Computed values

Ti2Ni2Ag in P4/mbm, zirconium atom occupying a titanium lattice site, 1 in 12 by r²SCAN+SOC => average DOS within approximately ±0.4 eV of the Fermi level 0.750 states/eV per atom